Computed values

DFT (r2SCAN) predicts that interstitial Cl in amorphous Al2O3 (mean over sites, Fermi level at the valence band's top, against Cl2 molecules) (remark: the same calculation in HSE06 failed its lab check; a learned potential made the glass) has a formation energy (charge +1) of 1.21 eV, a formation energy (charge 0) of 2.07 eV and a formation energy (charge -1) of 2.56 eV. DFT (r2SCAN) predicts that B_{i} in O-In glass (40 at.% In, balance O) (E_F pinned at the VBM, B reservoir: α-rhombohedral boron, site-averaged) (remark: the same calculation in HSE06 failed its lab check; a learned potential made the glass) has a formation energy (charge +3) of -7.46 eV. DFT (r2SCAN) gives Ge_{Si} in Si3N4 glass (mean across sites, Fermi level at the valence band edge, with germanium and silicon in their elemental forms as reference states) (remark: the same calculation in HSE06 failed its lab check in oxides; a learned potential made the glass) a formation energy (charge +1) of 2.83 eV, a formation energy (charge 0) of 2.65 eV, a formation energy (charge -1) of 5.06 eV and a formation energy (charge -2) of 7.26 eV. hybrid DFT (HSE06) gives O on N's site in amorphous Al3O3N (mean over sites, Fermi level at the valence band's top, against O2 molecules and N2 molecules) (remark: this method failed its lab check in oxides; a learned potential made the glass; the carrier often lies away from the defect) a formation energy (charge 0) of -1.22 eV and a formation energy (charge -1) of 2.70 eV. DFT (r2SCAN) gives Se_{Hf} in O-Hf glass (33.3 at.% Hf, balance O) (mean over sites, Fermi level at the valence band's top, against trigonal Se and hcp Hf) (remark: the same calculation in HSE06 failed its lab check; a learned potential made the glass) a formation energy (charge +2) of 8.02 eV, a formation energy (charge +1) of 9.25 eV, a formation energy (charge 0) of 9.53 eV and a formation energy (charge -1) of 12.30 eV. DFT (r2SCAN) gives C_{Ga} in O-In-Ga-Zn glass (14.3 at.% In, 14.3 at.% Ga and 14.3 at.% Zn, balance O) (mean over sites, Fermi level at the valence band's top, against graphite and α-Ga) (remark: the same calculation in HSE06 failed its lab check; a learned potential made the glass) a formation energy (charge +1) of 0.91 eV and a formation energy (charge -1) of 5.76 eV. DFT (r2SCAN) gives interstitial O in amorphous ZrSiO4 (mean over sites, Fermi level at the valence band's top, against O2 molecules) (remark: the same calculation in HSE06 failed its lab check; a learned potential made the glass) a formation energy (charge +1) of 0.30 eV, a formation energy (charge 0) of 0.80 eV, a formation energy (charge -1) of 2.48 eV and a formation energy (charge -2) of 3.28 eV. DFT (r2SCAN) predicts that Cl_{i} in O-Zr-Al glass (18.2 at.% Zr and 18.2 at.% Al, balance O) (site-averaged, electron reservoir at the VBM and atomic reservoir of Cl2 molecules) (remark: the same calculation in HSE06 failed its lab check; a learned potential made the glass) has a formation energy (charge +1) of 0.83 eV, a formation energy (charge 0) of 1.79 eV and a formation energy (charge -1) of 2.29 eV.